According to DFT (r2SCAN), LuCu$_2$ (No. 74) (remark: not checked against measurements) has an areal ballistic conductance for transport normal to the (001) plane of 0.540 ×10¹⁵ S/m², an areal ballistic conductance for transport normal to the (100) plane of 0.776 ×10¹⁵ S/m², an areal ballistic conductance for transport normal to the (010) plane of 0.536 ×10¹⁵ S/m², an areal ballistic conductance for transport normal to the (110) plane of 0.764 ×10¹⁵ S/m², an areal ballistic conductance for transport normal to the (101) plane of 0.727 ×10¹⁵ S/m² and an areal ballistic conductance for transport normal to the (011) plane of 0.542 ×10¹⁵ S/m².
At the r²SCAN + SOC level, α-tungsten monoboride (remark: not checked against measurements) shows an areal ballistic conductance for transport normal to the (001) plane of 0.543 ×10¹⁵ S/m², an areal ballistic conductance for transport normal to the (100) plane of 0.749 ×10¹⁵ S/m², an areal ballistic conductance for transport normal to the (110) plane of 0.719 ×10¹⁵ S/m², an areal ballistic conductance for transport normal to the (101) plane of 0.746 ×10¹⁵ S/m², an areal ballistic conductance for transport normal to the (111) plane of 0.718 ×10¹⁵ S/m² and an orientation-averaged ballistic conductance per unit area of 0.689 ×10¹⁵ S/m².